Simulation summary

Task: estimate the r2SCAN meta-GGA result for CaMgPt (Pnma).
Answer: CIELAB lightness 84, CIELAB a* -5, b* (CIELAB color) 12 and CIE 1976 a,b chroma 13

Task: estimate the r2SCAN meta-GGA result for CaRh4Sb12 (Im-3).
Answer: CIELAB lightness 79, CIELAB a* 1, b* (CIELAB color) -3 and CIE 1976 a,b chroma 3

Task: estimate the r2SCAN meta-GGA result for CuGa4La5 (P4/mmm).
Answer: CIELAB lightness 83, CIELAB a* -3, b* (CIELAB color) 2 and CIE 1976 a,b chroma 4

Task: estimate the r2SCAN meta-GGA result for As5Fe12 (R32).
Answer: CIELAB lightness 78, CIELAB a* 2, b* (CIELAB color) 3 and CIE 1976 a,b chroma 4

Q: What does r2SCAN meta-GGA give for AlMgPtRu (F-43m)?
A: The CIELAB lightness is 78, the CIELAB a* is -1, the b* (CIELAB color) is 9 and the CIE 1976 a,b chroma is 9.

Q: What does r2SCAN meta-GGA give for AlHfRu (Cmcm)?
A: The CIELAB lightness is 74, the CIELAB a* is -2, the b* (CIELAB color) is 0.00 and the CIE 1976 a,b chroma is 2.

Task: estimate the r2SCAN meta-GGA result for Y2CoAl4Ge2 (I4/mmm).
Answer: CIELAB lightness 72, CIELAB a* 4, b* (CIELAB color) 0.00 and CIE 1976 a,b chroma 4

Q: What does r2SCAN meta-GGA give for AgLaPdZn (R3m)?
A: The CIELAB lightness is 78, the CIELAB a* is 6, the b* (CIELAB color) is 10 and the CIE 1976 a,b chroma is 11.

Q: What does r2SCAN meta-GGA give for Ir2RuSc3 (P-3m1)?
A: The CIELAB lightness is 74, the CIELAB a* is 7, the b* (CIELAB color) is 13 and the CIE 1976 a,b chroma is 14.

Task: estimate the r2SCAN meta-GGA result for Co9Si4Sm (I4/mcm).
Answer: CIELAB lightness 78, CIELAB a* 2, b* (CIELAB color) 3 and CIE 1976 a,b chroma 4

Q: What does r2SCAN meta-GGA give for InIr2Mg8 (C2/m)?
A: The CIELAB lightness is 85, the CIELAB a* is 1, the b* (CIELAB color) is 0.00 and the CIE 1976 a,b chroma is 1.

Q: What does r2SCAN meta-GGA give for Cr2NdSi2 (I4/mmm)?
A: The CIELAB lightness is 77, the CIELAB a* is 1, the b* (CIELAB color) is 6 and the CIE 1976 a,b chroma is 6.

Q: What does r2SCAN meta-GGA give for Ag5Au2In (Pbam)?
A: The CIELAB lightness is 92, the CIELAB a* is -1, the b* (CIELAB color) is 3 and the CIE 1976 a,b chroma is 3.

Task: estimate the r2SCAN meta-GGA result for In21La4Pd10 (C2/m).
Answer: CIELAB lightness 82, CIELAB a* -1, b* (CIELAB color) 4 and CIE 1976 a,b chroma 4

Task: estimate the r2SCAN meta-GGA result for AuC2Hf3 (P63/mmc).
Answer: CIELAB lightness 77, CIELAB a* 2, b* (CIELAB color) 16 and CIE 1976 a,b chroma 16

Q: What does r2SCAN meta-GGA give for HfIr7 (Fm-3m)?
A: The CIELAB lightness is 86, the CIELAB a* is -3, the b* (CIELAB color) is 6 and the CIE 1976 a,b chroma is 7.